Calculated properties

Cu2HgS2SnTe2 in C2, Va_{S}^× defect; r²SCAN+rVV10; total magnetic moment difference (cell with one vacancy minus perfect cell): 0.00 μ_B